Relaxed structures from a DFT study of Co substituting for Al at the Σ3 (112)[1-10] symmetric tilt grain boundary in CsCl-type RhAl

They can include metastable forms and reference structures, such as a clean host or a free molecule. Learned potentials proposed many of the starting structures, and made any amorphous part.

A periodic cell (Al95CoRh96, net moment 2.3 μB), relaxed in r2SCAN with the first 24 atoms held:
192
Lattice="8.4246 5.159 0 -8.4246 5.159 0 0 0 29.5467" pbc="T T T"
Rh -2.107 2.631 0
Rh 2.106 2.631 0
Al -6.319 5.204 0
Al -2.106 5.204 0
Al 2.106 5.204 0
Al 6.318 5.204 0
Rh -2.106 7.79 0
Rh 2.106 7.79 0
Al 0 1.769 1.339
Al -4.212 6.928 1.339
Al 0 6.928 1.339
Al 4.212 6.928 1.339
Rh -4.213 4.329 1.374
Rh 0 4.329 1.374
Rh 4.213 4.329 1.374
Rh 0 9.488 1.374
Al 0 1.769 28.207
Rh -4.213 4.329 28.173
Rh 0 4.329 28.173
Rh 4.213 4.329 28.173
Al -4.212 6.928 28.207
Al 0 6.928 28.207
Al 4.212 6.928 28.207
Rh 0 9.488 28.173
Al -2.105 3.462 2.483
Al 2.107 3.461 2.482
Rh -6.317 6.055 2.511
Rh -2.105 6.055 2.512
Rh 2.107 6.055 2.511
Rh 6.319 6.055 2.511
Al -2.105 8.62 2.483
Al 2.107 8.621 2.483
Al 0.002 0.019 3.728
Al -4.21 5.179 3.73
Al 0.002 5.178 3.728
Al 4.214 5.178 3.728
Rh -4.211 2.594 3.776
Rh 0.002 2.593 3.776
Rh 4.214 2.593 3.777
Rh 0.001 7.752 3.777
Al -2.103 1.729 4.947
Al 2.109 1.729 4.949
Al -2.104 6.888 4.949
Al 2.108 6.888 4.947
Rh -6.315 4.314 4.957
Rh -2.104 4.314 4.957
Rh 2.109 4.313 4.956
Rh 6.32 4.313 4.956
Rh 0.004 0.863 6.177
Al 0.005 3.45 6.178
Al 4.216 3.45 6.18
Al -4.209 3.451 6.178
Rh -4.208 6.024 6.183
Rh 0.004 6.022 6.177
Rh 4.216 6.023 6.176
Al 0.003 8.609 6.178
Rh -2.101 2.586 7.386
Rh 2.112 2.583 7.39
Al -6.314 5.165 7.394
Al -2.101 5.164 7.394
Al 2.112 5.163 7.39
Al 6.322 5.163 7.39
Rh -2.102 7.742 7.39
Rh 2.111 7.745 7.386
Al 0.006 1.717 8.601
Rh -4.207 4.305 8.601
Rh 0.009 4.302 8.599
Rh 4.218 4.307 8.599
Al -4.207 6.881 8.621
Al 0.006 6.875 8.601
Al 4.218 6.877 8.601
Rh 0.003 9.461 8.599
Al -2.097 3.438 9.83
Al 2.118 3.437 9.837
Rh -6.319 6.011 9.824
Rh -2.092 6.011 9.824
Rh 2.115 6.017 9.812
Rh 6.324 6.017 9.812
Al -2.105 8.597 9.837
Al 2.111 8.597 9.831
Rh -4.204 2.575 10.996
Rh 0.008 2.57 10.999
Al -4.205 5.151 11.049
Rh -4.205 7.729 11.002
Rh 0.007 7.729 10.999
Al 0.017 5.146 11.052
Al 4.219 5.133 11.065
Al -0.003 10.305 11.052
Al -2.099 1.71 12.291
Al 2.134 1.728 12.31
Rh -6.318 4.273 12.259
Rh -2.091 4.272 12.259
Rh 2.114 4.287 12.258
Rh 6.326 4.287 12.258
Al -2.117 6.887 12.309
Al 2.115 6.869 12.291
Rh 0.01 0.846 13.401
Al -4.204 3.405 13.43
Al 0.01 3.408 13.432
Rh -4.202 5.985 13.398
Rh 0.008 6.005 13.401
Rh 4.221 6.023 13.397
Al 0.006 8.568 13.432
Co 4.22 3.4 13.566
Rh -2.095 2.535 14.775
Rh 2.042 2.503 14.802
Al -6.303 5.113 14.77
Al -2.101 5.113 14.77
Al 2.119 5.105 14.757
Al 6.325 5.105 14.757
Rh -2.026 7.663 14.801
Rh 2.112 7.694 14.775
Al 4.22 3.389 16.043
Rh 0.001 0.828 16.144
Al -4.205 3.393 16.108
Al 0.001 3.393 16.112
Rh -4.203 5.989 16.143
Rh 0.016 5.987 16.143
Rh 4.221 5.993 16.13
Al 0.014 8.552 16.112
Al -2.101 1.696 17.25
Al 2.114 1.698 17.25
Al -2.098 6.858 17.25
Al 2.116 6.855 17.25
Rh -6.312 4.262 17.286
Rh -2.097 4.262 17.286
Rh 2.118 4.267 17.279
Rh 6.322 4.267 17.278
Rh 0.008 2.565 18.547
Al -4.206 5.143 18.494
Al 0.01 5.14 18.495
Al 4.219 5.139 18.487
Rh -4.205 7.73 18.53
Rh 0.006 7.724 18.547
Rh 4.219 7.724 18.545
Al 0.003 10.298 18.496
Al -2.1 3.432 19.715
Al 2.114 3.433 19.711
Rh -6.312 6.009 19.723
Rh -2.101 6.008 19.723
Rh 2.114 6.008 19.726
Rh 6.323 6.008 19.726
Al -2.102 8.592 19.71
Al 2.112 8.591 19.715
Al 0.005 1.712 20.945
Rh -4.207 4.299 20.945
Rh 0.006 4.299 20.946
Rh 4.217 4.299 20.943
Al -4.207 6.874 20.937
Al 0.005 6.871 20.945
Al 4.218 6.871 20.945
Rh 0.004 9.458 20.946
Rh -2.102 2.58 22.157
Rh 2.111 2.58 22.156
Al -6.314 5.16 22.156
Al -2.102 5.16 22.156
Al 2.111 5.159 22.156
Al 6.322 5.159 22.156
Rh -2.102 7.739 22.156
Rh 2.11 7.739 22.157
Rh 0.003 0.86 23.368
Al -4.209 3.447 23.369
Al 0.004 3.447 23.369
Al 4.216 3.446 23.367
Rh -4.209 6.019 23.366
Rh 0.003 6.019 23.368
Rh 4.216 6.019 23.368
Al 0.003 8.605 23.369
Al -2.104 1.726 24.6
Al 2.109 1.726 24.599
Rh -6.316 4.31 24.59
Rh -2.104 4.31 24.59
Rh 2.109 4.31 24.589
Rh 6.321 4.31 24.589
Al -2.104 6.885 24.599
Al 2.108 6.885 24.599
Al 0.002 0.017 25.819
Rh -4.211 2.591 25.77
Rh 0.002 2.591 25.77
Rh 4.214 2.591 25.769
Al -4.211 5.176 25.818
Al 0.002 5.176 25.818
Al 4.214 5.176 25.818
Rh 0.001 7.75 25.77
Rh -6.317 6.054 27.035
Rh -2.105 6.054 27.035
Rh 2.107 6.054 27.035
Rh 6.319 6.054 27.035
Al -2.106 3.461 27.065
Al 2.107 3.461 27.064
Al -2.105 8.62 27.064
Al 2.107 8.62 27.065

A periodic cell (Al95CoRh96, net moment 2.5 μB), relaxed in r2SCAN with the first 24 atoms held:
192
Lattice="8.4246 5.159 0 -8.4246 5.159 0 0 0 29.5467" pbc="T T T"
Rh -2.107 2.631 0
Rh 2.106 2.631 0
Al -6.319 5.204 0
Al -2.106 5.204 0
Al 2.106 5.204 0
Al 6.318 5.204 0
Rh -2.106 7.79 0
Rh 2.106 7.79 0
Al 0 1.769 1.339
Al -4.212 6.928 1.339
Al 0 6.928 1.339
Al 4.212 6.928 1.339
Rh -4.213 4.329 1.374
Rh 0 4.329 1.374
Rh 4.213 4.329 1.374
Rh 0 9.488 1.374
Al 0 1.769 28.207
Rh -4.213 4.329 28.173
Rh 0 4.329 28.173
Rh 4.213 4.329 28.173
Al -4.212 6.928 28.207
Al 0 6.928 28.207
Al 4.212 6.928 28.207
Rh 0 9.488 28.173
Al -2.105 3.461 2.484
Al 2.107 3.461 2.482
Rh -6.317 6.054 2.51
Rh -2.105 6.054 2.511
Rh 2.107 6.054 2.51
Rh 6.319 6.054 2.509
Al -2.105 8.62 2.482
Al 2.107 8.62 2.482
Al 0.002 0.018 3.727
Al -4.21 5.176 3.729
Al 0.002 5.176 3.728
Al 4.214 5.177 3.727
Rh -4.21 2.592 3.776
Rh 0.001 2.592 3.776
Rh 4.214 2.591 3.776
Rh 0.002 7.75 3.776
Al -2.104 1.728 4.946
Al 2.109 1.726 4.946
Al -2.104 6.886 4.949
Al 2.109 6.885 4.946
Rh -6.316 4.311 4.955
Rh -2.103 4.313 4.96
Rh 2.109 4.311 4.955
Rh 6.321 4.312 4.953
Rh 0.003 0.861 6.174
Al -4.209 3.447 6.177
Al 0.004 3.447 6.178
Al 4.217 3.446 6.176
Rh -4.208 6.018 6.177
Rh 0.004 6.019 6.177
Rh 4.216 6.02 6.174
Al 0.003 8.606 6.176
Rh -2.102 2.581 7.386
Rh 2.113 2.578 7.385
Al -6.315 5.158 7.389
Al -2.102 5.163 7.404
Al 2.112 5.157 7.389
Al 6.323 5.159 7.388
Rh -2.101 7.743 7.384
Rh 2.109 7.737 7.385
Al 0.006 1.712 8.599
Rh -4.213 4.295 8.598
Rh 0.012 4.295 8.597
Rh 4.221 4.3 8.593
Al -4.204 6.871 8.604
Al 0.003 6.87 8.603
Al 4.217 6.871 8.599
Rh 0.002 9.459 8.593
Al -2.1 3.437 9.832
Al 2.119 3.43 9.832
Rh -6.315 6.003 9.815
Rh -2.099 6.007 9.819
Rh 2.116 6.003 9.815
Rh 6.325 6.013 9.812
Al -2.1 8.582 9.849
Al 2.106 8.589 9.832
Rh 0.011 2.567 10.997
Al 4.22 5.144 11.046
Rh -4.221 7.73 10.995
Rh 0.023 7.729 10.994
Rh 4.216 7.727 10.996
Al 0.005 10.302 11.046
Al -4.194 5.151 11.052
Al -0.003 5.15 11.052
Al -2.098 1.708 12.291
Al 2.112 1.701 12.289
Rh -6.317 4.266 12.263
Rh -2.097 4.253 12.272
Rh 2.12 4.267 12.264
Rh 6.325 4.302 12.264
Co -2.099 6.878 12.317
Al 2.116 6.86 12.289
Rh 0.013 0.84 13.406
Al -4.209 3.394 13.43
Al 0.012 3.393 13.43
Al 4.234 3.382 13.423
Rh -4.229 5.979 13.404
Rh 0.034 5.978 13.403
Rh 4.217 6 13.406
Al -0.007 8.54 13.422
Rh -2.097 2.538 14.78
Rh 2.114 2.541 14.778
Al -6.3 5.125 14.764
Al -2.096 5.138 14.756
Al 2.108 5.125 14.764
Al 6.328 5.129 14.771
Rh -2.097 7.715 14.799
Rh 2.116 7.7 14.778
Rh 0.01 0.843 16.147
Al -4.204 3.405 16.109
Al 0.007 3.405 16.109
Al 4.219 3.408 16.107
Rh -4.197 6.006 16.149
Rh 0.003 6.006 16.149
Rh 4.22 6.001 16.147
Al 0.01 8.567 16.108
Al -2.098 1.71 17.253
Al 2.116 1.709 17.251
Rh -6.31 4.276 17.281
Rh -2.099 4.276 17.283
Rh 2.113 4.276 17.282
Rh 6.326 4.276 17.284
Al -2.098 6.87 17.256
Al 2.113 6.868 17.251
Rh -4.206 2.577 18.547
Rh 0.008 2.578 18.547
Al -4.205 5.151 18.498
Al 0.006 5.152 18.498
Al 4.219 5.152 18.498
Rh -4.205 7.737 18.549
Rh 0.007 7.737 18.549
Al 0.008 10.311 18.498
Al -2.1 3.441 19.715
Al 2.112 3.441 19.716
Rh -6.312 6.016 19.726
Rh -2.1 6.016 19.727
Rh 2.112 6.016 19.726
Rh 6.325 6.015 19.725
Al -2.1 8.6 19.717
Al 2.113 8.6 19.716
Al 0.005 1.72 20.946
Rh -4.207 4.306 20.948
Rh 0.005 4.306 20.948
Rh 4.217 4.306 20.948
Al -4.207 6.878 20.947
Al 0.005 6.878 20.947
Al 4.217 6.879 20.946
Rh 0.006 9.465 20.948
Rh -2.102 2.585 22.158
Rh 2.111 2.585 22.158
Al -6.314 5.165 22.158
Al -2.102 5.165 22.158
Al 2.11 5.165 22.158
Al 6.323 5.165 22.158
Rh -2.102 7.745 22.159
Rh 2.11 7.744 22.158
Rh 0.004 0.865 23.37
Al -4.209 3.451 23.37
Al 0.003 3.451 23.37
Al 4.216 3.451 23.371
Rh -4.209 6.023 23.37
Rh 0.004 6.023 23.37
Rh 4.216 6.023 23.369
Al 0.003 8.61 23.371
Al -2.104 1.729 24.601
Al 2.109 1.729 24.601
Rh -6.316 4.313 24.591
Rh -2.104 4.313 24.591
Rh 2.109 4.313 24.591
Rh 6.321 4.313 24.591
Al -2.104 6.888 24.601
Al 2.109 6.888 24.601
Al 0.002 0.019 25.819
Rh -4.211 2.593 25.77
Rh 0.001 2.593 25.77
Rh 4.214 2.593 25.77
Al -4.21 5.178 25.819
Al 0.002 5.178 25.819
Al 4.214 5.178 25.819
Rh 0.002 7.752 25.77
Rh -6.318 6.055 27.035
Rh -2.105 6.055 27.036
Rh 2.107 6.055 27.035
Rh 6.319 6.055 27.035
Al -2.106 3.461 27.066
Al 2.107 3.462 27.065
Al -2.105 8.621 27.065
Al 2.107 8.621 27.065

A periodic cell (Al95CoRh96, net moment 2.6 μB), relaxed in r2SCAN with the first 24 atoms held:
192
Lattice="8.4246 5.159 0 -8.4246 5.159 0 0 0 29.5467" pbc="T T T"
Rh -2.107 2.631 0
Rh 2.106 2.631 0
Al -6.319 5.204 0
Al -2.106 5.204 0
Al 2.106 5.204 0
Al 6.318 5.204 0
Rh -2.106 7.79 0
Rh 2.106 7.79 0
Al 0 1.769 1.339
Al -4.212 6.928 1.339
Al 0 6.928 1.339
Al 4.212 6.928 1.339
Rh -4.213 4.329 1.374
Rh 0 4.329 1.374
Rh 4.213 4.329 1.374
Rh 0 9.488 1.374
Al 0 1.769 28.207
Rh -4.213 4.329 28.173
Rh 0 4.329 28.173
Rh 4.213 4.329 28.173
Al -4.212 6.928 28.207
Al 0 6.928 28.207
Al 4.212 6.928 28.207
Rh 0 9.488 28.173
Al -2.105 3.461 2.481
Al 2.107 3.461 2.481
Rh -6.317 6.054 2.51
Rh -2.105 6.054 2.51
Rh 2.107 6.054 2.51
Rh 6.319 6.054 2.51
Al -2.105 8.62 2.481
Al 2.107 8.62 2.481
Al 0.002 0.018 3.727
Al -4.21 5.177 3.727
Al 0.002 5.177 3.727
Al 4.214 5.177 3.727
Rh -4.211 2.592 3.775
Rh 0.002 2.592 3.775
Rh 4.214 2.592 3.775
Rh 0.001 7.751 3.775
Al -2.104 1.728 4.945
Al 2.109 1.727 4.945
Al -2.104 6.886 4.945
Al 2.109 6.886 4.945
Rh -6.316 4.312 4.955
Rh -2.103 4.312 4.954
Rh 2.109 4.311 4.955
Rh 6.321 4.312 4.955
Rh 0.004 0.861 6.175
Al -4.209 3.449 6.175
Al 0.004 3.448 6.175
Al 4.216 3.448 6.175
Rh -4.209 6.021 6.176
Rh 0.004 6.021 6.175
Rh 4.216 6.021 6.175
Al 0.004 8.607 6.175
Rh -2.101 2.585 7.382
Rh 2.111 2.581 7.386
Al -6.314 5.161 7.388
Al -2.101 5.162 7.387
Al 2.111 5.161 7.388
Al 6.323 5.162 7.387
Rh -2.102 7.74 7.386
Rh 2.111 7.74 7.386
Al 0.005 1.715 8.598
Rh -4.207 4.302 8.596
Rh 0.006 4.301 8.596
Rh 4.216 4.3 8.595
Al -4.207 6.873 8.601
Al 0.006 6.873 8.6
Al 4.219 6.874 8.598
Rh 0.007 9.459 8.596
Al -2.099 3.434 9.829
Al 2.112 3.433 9.832
Rh -6.313 6.009 9.819
Rh -2.099 6.01 9.817
Rh 2.114 6.009 9.817
Rh 6.326 6.018 9.805
Al -2.101 8.593 9.825
Al 2.114 8.593 9.831
Rh 0.005 2.569 10.997
Al -4.207 5.143 11.048
Al 0.01 5.143 11.048
Al 4.218 5.145 11.042
Rh -4.21 7.724 11
Rh 0.013 7.725 10.998
Rh 4.221 7.729 10.995
Al 0.01 10.305 11.046
Rh 6.326 4.277 12.208
Al -2.096 1.691 12.31
Al 2.107 1.699 12.303
Rh -6.312 4.265 12.263
Rh -2.097 4.268 12.257
Rh 2.116 4.264 12.262
Al -2.096 6.865 12.291
Al 2.118 6.859 12.3
Rh 0.012 0.828 13.407
Al -4.206 3.393 13.434
Al 0.012 3.39 13.435
Al 4.253 3.412 13.443
Rh -4.204 5.992 13.4
Rh 0.013 5.99 13.4
Rh 4.215 5.995 13.395
Al -0.018 8.565 13.44
Rh -2.099 2.536 14.774
Rh 2.137 2.539 14.774
Co 6.287 5.048 14.773
Al -6.304 5.12 14.773
Al -2.094 5.096 14.773
Al 2.12 5.12 14.773
Rh -2.086 7.63 14.773
Rh 2.102 7.697 14.774
Rh 0.012 0.829 16.14
Al -4.206 3.394 16.113
Al 0.012 3.391 16.112
Al 4.253 3.413 16.103
Rh -4.204 5.993 16.147
Rh 0.013 5.991 16.146
Al -0.019 8.567 16.106
Rh 4.215 5.997 16.153
Al -2.096 1.691 17.237
Al 2.107 1.7 17.244
Al 2.118 6.86 17.247
Rh -6.312 4.266 17.283
Rh -2.097 4.269 17.29
Rh 2.116 4.265 17.285
Rh 6.326 4.278 17.339
Al -2.097 6.865 17.256
Rh 0.005 2.569 18.55
Al -4.207 5.144 18.498
Al 0.01 5.144 18.498
Al 4.217 5.146 18.505
Rh -4.21 7.725 18.547
Rh 0.013 7.726 18.549
Al 0.01 10.306 18.5
Rh 4.221 7.73 18.552
Al -2.1 3.435 19.718
Al 2.112 3.434 19.715
Rh -6.314 6.01 19.728
Rh -2.099 6.011 19.73
Rh 2.114 6.01 19.73
Rh 6.326 6.019 19.742
Al -2.101 8.594 19.722
Al 2.114 8.594 19.716
Al 0.005 1.716 20.949
Al -4.207 6.874 20.946
Al 0.006 6.874 20.947
Al 4.219 6.875 20.949
Rh -4.207 4.303 20.951
Rh 0.006 4.302 20.95
Rh 4.216 4.3 20.951
Rh 0.007 9.459 20.951
Rh -2.101 2.585 22.165
Rh 2.11 2.581 22.16
Al -6.314 5.161 22.159
Al -2.101 5.162 22.16
Al 2.111 5.161 22.159
Al 6.323 5.162 22.16
Rh -2.102 7.741 22.161
Rh 2.111 7.74 22.161
Rh 0.004 0.862 23.372
Al -4.209 3.449 23.372
Al 0.004 3.449 23.372
Al 4.216 3.448 23.372
Rh -4.209 6.021 23.371
Rh 0.004 6.021 23.371
Rh 4.216 6.021 23.372
Al 0.004 8.607 23.371
Al -2.104 1.728 24.602
Al 2.109 1.728 24.601
Rh -6.316 4.312 24.592
Rh -2.103 4.312 24.593
Rh 2.109 4.312 24.592
Rh 6.321 4.312 24.592
Al -2.104 6.887 24.602
Al 2.109 6.887 24.601
Al 0.002 0.018 25.82
Rh -4.211 2.592 25.772
Rh 0.002 2.592 25.772
Rh 4.214 2.592 25.771
Al -4.21 5.177 25.82
Al 0.002 5.177 25.82
Al 4.214 5.177 25.82
Rh 0.002 7.751 25.771
Rh -6.317 6.054 27.036
Rh -2.105 6.055 27.037
Rh 2.107 6.054 27.036
Rh 6.319 6.055 27.036
Al -2.105 3.461 27.066
Al 2.107 3.461 27.066
Al -2.105 8.62 27.066
Al 2.107 8.62 27.066

A slab (Al95CoRh96, net moment 2.5 μB), relaxed in r2SCAN with the first 24 atoms held:
192
Lattice="8.4246 5.159 0 -8.4246 5.159 0 0 0 41.01" pbc="T T F"
Rh -4.213 4.344 18.525
Rh 0 4.344 18.525
Rh 4.213 4.344 18.525
Rh 0 9.503 18.525
Al 0 1.785 18.557
Al -4.212 6.944 18.557
Al 0 6.944 18.557
Al 4.212 6.944 18.557
Rh -2.107 2.648 19.896
Rh 2.106 2.648 19.896
Al -6.319 5.22 19.896
Al -2.106 5.22 19.896
Al 2.106 5.22 19.896
Al 6.318 5.22 19.896
Rh -2.106 7.807 19.896
Rh 2.106 7.807 19.896
Al 0 1.784 21.236
Al -4.212 6.943 21.236
Al 0 6.943 21.236
Al 4.212 6.943 21.236
Rh -4.213 4.344 21.27
Rh 0 4.344 21.27
Rh 4.213 4.344 21.27
Rh 0 9.503 21.27
Al -4.217 3.42 6.513
Al -0.005 3.42 6.513
Al 4.208 3.42 6.513
Al -0.004 8.579 6.513
Rh -0.004 0.831 6.587
Rh -4.217 5.99 6.587
Rh -0.005 5.99 6.587
Rh 4.208 5.99 6.587
Al -2.111 1.672 7.526
Al 2.101 1.672 7.526
Al -2.111 6.831 7.526
Al 2.101 6.831 7.526
Rh -6.323 4.228 7.651
Rh -2.111 4.228 7.651
Rh 2.102 4.228 7.651
Rh 6.314 4.228 7.651
Rh -0.006 2.566 8.915
Al -4.218 5.152 8.858
Al -0.006 5.152 8.858
Al 4.206 5.152 8.858
Rh -4.219 7.725 8.915
Rh -0.006 7.725 8.915
Rh 4.206 7.725 8.915
Al -0.006 10.31 8.858
Al -2.112 3.438 10.038
Al 2.1 3.438 10.038
Al -2.112 8.597 10.038
Al 2.1 8.597 10.038
Rh -6.324 6.021 10.101
Rh -2.112 6.021 10.101
Rh 2.1 6.021 10.101
Rh 6.312 6.021 10.101
Al -0.005 1.72 11.294
Rh -4.218 4.299 11.304
Rh -0.006 4.299 11.304
Rh 4.207 4.299 11.304
Al -4.218 6.879 11.295
Al -0.005 6.879 11.295
Al 4.207 6.879 11.294
Rh -0.006 9.458 11.304
Rh -2.111 2.598 12.522
Rh 2.101 2.598 12.522
Al -6.323 5.17 12.501
Al -2.111 5.17 12.501
Al 2.101 5.17 12.501
Al 6.314 5.17 12.501
Rh -2.111 7.757 12.522
Rh 2.101 7.757 12.522
Rh -0.004 0.873 13.721
Al -4.216 3.46 13.721
Al -0.004 3.46 13.721
Al 4.208 3.46 13.721
Rh -4.216 6.032 13.721
Rh -0.004 6.032 13.721
Rh 4.208 6.032 13.721
Al -0.004 8.619 13.721
Al -2.109 1.742 14.948
Al 2.103 1.742 14.948
Rh -6.321 4.328 14.945
Rh -2.109 4.328 14.945
Rh 2.103 4.328 14.945
Rh 6.316 4.328 14.945
Al -2.109 6.901 14.948
Al 2.103 6.901 14.948
Rh -4.214 2.606 16.123
Rh -0.002 2.606 16.123
Rh 4.21 2.606 16.123
Rh -0.002 7.765 16.123
Al -0.002 0.033 16.169
Al -4.214 5.191 16.169
Al -0.002 5.191 16.169
Al 4.21 5.191 16.169
Al -2.107 3.476 17.414
Al 2.105 3.476 17.413
Rh -6.319 6.069 17.387
Rh -2.107 6.069 17.387
Rh 2.105 6.069 17.387
Rh 6.317 6.069 17.387
Al -2.107 8.634 17.413
Al 2.105 8.634 17.413
Al -2.107 3.475 22.377
Al 2.105 3.475 22.377
Rh -6.319 6.068 22.406
Rh -2.107 6.068 22.407
Rh 2.105 6.068 22.406
Rh 6.317 6.069 22.406
Al -2.107 8.634 22.377
Al 2.105 8.634 22.377
Al -0.002 0.033 23.624
Al -4.215 5.192 23.626
Al -0.002 5.191 23.624
Al 4.21 5.191 23.625
Rh -4.214 2.607 23.671
Rh -0.002 2.607 23.671
Rh 4.21 2.606 23.672
Rh -0.002 7.766 23.671
Al -2.109 1.74 24.84
Al 2.103 1.74 24.841
Al -2.11 6.899 24.841
Al 2.103 6.899 24.84
Rh -6.321 4.325 24.851
Rh -2.109 4.325 24.851
Rh 2.103 4.324 24.85
Rh 6.315 4.324 24.85
Rh -0.004 0.876 26.069
Al -4.216 3.463 26.075
Al -0.003 3.461 26.074
Al 4.208 3.461 26.076
Rh -4.216 6.036 26.076
Rh -0.004 6.035 26.069
Rh 4.208 6.036 26.069
Al -0.004 8.62 26.074
Rh -2.111 2.593 27.276
Rh 2.102 2.59 27.28
Al -6.323 5.172 27.282
Al -2.112 5.171 27.282
Al 2.101 5.172 27.28
Al 6.313 5.172 27.28
Rh -2.112 7.749 27.28
Rh 2.101 7.752 27.276
Al -0.006 1.726 28.506
Rh -4.219 4.314 28.492
Rh -0.005 4.313 28.487
Rh 4.206 4.316 28.486
Al -4.218 6.891 28.527
Al -0.005 6.885 28.506
Al 4.207 6.888 28.511
Rh -0.007 9.472 28.487
Al -2.113 3.434 29.711
Al 2.102 3.435 29.713
Rh -6.329 6.012 29.702
Rh -2.108 6.012 29.702
Rh 2.1 6.019 29.691
Rh 6.312 6.019 29.691
Al -2.114 8.594 29.713
Al 2.1 8.594 29.711
Rh -4.219 2.586 30.909
Rh -0.011 2.573 30.902
Rh 4.205 2.585 30.912
Rh -0.002 7.732 30.901
Al -4.219 5.164 30.977
Al -0.005 5.156 30.973
Al 4.205 5.151 30.97
Al 8.415 5.156 30.973
Al -2.112 1.705 32.144
Al 2.112 1.713 32.144
Rh -6.328 4.283 32.089
Rh -2.111 4.281 32.089
Rh 2.089 4.287 32.077
Rh 6.321 4.286 32.077
Al -2.124 6.872 32.143
Al 2.098 6.865 32.144
Rh 4.206 5.961 33.329
Rh -0.006 0.787 33.366
Rh -4.216 5.949 33.368
Rh -0.006 5.946 33.365
Al -4.219 3.397 33.485
Al -0.006 3.391 33.463
Al -0.007 8.55 33.461
Co 4.206 3.436 33.553
Rh 2.088 2.535 34.398
Rh -2.102 2.55 34.416
Rh -2.1 7.695 34.398
Rh 2.09 7.71 34.416
Al -6.328 5.131 34.492
Al -2.107 5.13 34.49
Al 2.127 5.12 34.476
Al 6.284 5.121 34.475
